Simulation summary

| Formula | Symmetry | Method | Calculated E$_{g}$^dir [eV] |
|---|---|---|---|
| Zn2(TeO3)Cl2 | Pccn | HSE06 hybrid DFT | 5.11 |